Simulation summary

| crystal | case | theory | remark | shortest Mn-Si distance from the solute [Å] | shortest Mn-Ru distance from the solute [Å] | shortest Mn-Ti distance from the solute [Å] | Bader charge on the Mn solute atom [e] | magnetic moment of the Mn solute (Hirshfeld) [μB] | V_Vor(Mn solute) [Å³] |
|---|---|---|---|---|---|---|---|---|---|
| Mn substituting for Si at the coincidence interface of C54 TiSi₂(001) with Ru(0001) | most stable site, one solute atom per 0.79 nm², matched at 1:3 surface cells, rotated by 29.9°, Ru strained by 2% and 1.4%, with a the shortest axis and c the longest | r2SCAN | an idealized interface, with no sites tried inside the Ru | 2.53 | 2.60 | 2.61 | 0.32 | 3.17 | 13.7 |